Computed values

r²SCAN+rVV10 run on Au₂RuSe₃ (P1) finished: ΔEf = -0.24 eV atom⁻¹
r2SCAN meta-GGA run on Ga₂HfTaN₅ (Pmn2₁) finished: ΔEf = -0.96 eV atom⁻¹
r2SCAN meta-GGA run on Sr9LaNi5O20 (I4) finished: ΔEf = -2.30 eV atom⁻¹
r2SCAN meta-GGA run on Er₂NiAs₂ (P6₃/mmc) finished: ΔEf = -1.41 eV atom⁻¹
r2SCAN meta-GGA run on ScMgNi5 (P1) finished: ΔEf = -0.30 eV atom⁻¹
r2SCAN meta-GGA run on Co₄Pd₄SnGe₃ (Amm2) finished: ΔEf = -0.16 eV atom⁻¹
r²SCAN+rVV10 run on YScTe3 (C2/c) finished: ΔEf = -1.56 eV atom⁻¹
r2SCAN meta-GGA run on Sc3In (Pm-3m) finished: ΔEf = -0.36 eV atom⁻¹
r2SCAN meta-GGA run on Cs₃BaInSn₃ (C2/c) finished: ΔEf = -0.44 eV atom⁻¹
r2SCAN meta-GGA run on La₂Pa₂O₇ (Fd3̄m) finished: ΔEf = -3.82 eV atom⁻¹
r2SCAN meta-GGA run on CaHfO (P3m1) finished: ΔEf = -2.11 eV atom⁻¹
r²SCAN+rVV10 run on CoSiTe₄ (C2/c) finished: ΔEf = -0.09 eV atom⁻¹
r2SCAN meta-GGA run on ScPdB (Fmmm) finished: ΔEf = -0.82 eV atom⁻¹
HSE06 hybrid DFT run on Cu₁₆Fe₆O₁₇ (C2) finished: ΔEf = -0.93 eV atom⁻¹
r²SCAN+rVV10 run on YBiIrSe5 (P-3m1) finished: ΔEf = -0.83 eV atom⁻¹
r2SCAN meta-GGA run on Na₃TbHfO₅ (Fddd) finished: ΔEf = -2.91 eV atom⁻¹